the reaction CH3C(C)C(CH)CH3* + O* → CH3C(C)C(C)CH3* + OH* on Ru(0001) by r2SCAN+rVV10//rev-vdW-DF2 (remark: the same calculation in rev-vdW-DF2 missed its lab check) => activation barrier from the separately adsorbed reactants 1.63 eV
the reaction CH2CCHCCH2* + O* → CH2CCHCCH* + OH* on Mo(111) by optB88-vdW//rev-vdW-DF2 (remark: the same calculation in rev-vdW-DF2 missed its lab check) => activation barrier from the separately adsorbed reactants 1.29 eV